Crystal, Method, Mean intralayer hole effective mass with the HSE06 hybrid functional [mₑ]
tetradymite-type Sb2Te2Se, DFT-HSE06, 0.07